DFT results

Calculations on 3R-tungsten(IV) sulfide (+1% strain applied along the [11-20] axis) with r2SCAN+D3(BJ) yield a mean transverse strain of -0.218 %. With r²SCAN, we obtain for AlCoF6 in R-3, rhombohedral an energy of formation of -2.96 eV per atom. Calculations on Hf2TiRh in P4/mmm, tetragonal with PBEsol+DMFT yield a largest lasting moment of a d shell in the paramagnet of 0.268 μB, a largest instantaneous moment of a d shell of 1.654 μB and a mass enhancement of the quasiparticles of 1.108. With GGA-PBEsol, we obtain for Mg2AgZn2Hg in C2/m, monoclinic (+2.25% biaxial strain parallel to (001)) a longest distance from Mg to its first shell of neighbours of 3.343 Å and a strain normal to the (001) plane of -1.532 %. Calculations on barium monotelluride in Pm-3m, cubic (-1.5% (001) biaxial strain, out-of-plane dimension fixed) with GGA-PBEsol (remark: doubtful) yield a static permittivity of 27.3. With optB88-vdW, we obtain for Sr4Zn2SbAsBi2 in Cm (remark: doubtful: it includes the strain energy of another functional's geometry) an energy of formation of -0.85 eV per atom. With GGA-PBEsol, we obtain for Pb2TiNbO6 in P4/mmm, tetragonal (+1% biaxial strain parallel to (001)) a lowest optical phonon at the zone centre (negative if imaginary) of -39.76 cm⁻¹. Calculations on Ba2SrZn3O6 in C2 with GGA-PBEsol yield a volume of 15.9 Å³ per atom.